DFT results

According to PBEsol, NbBiLi2O6 [R3] ((0001) in-plane biaxial strain of -0.5%) has an electron effective mass of 0.75 m0.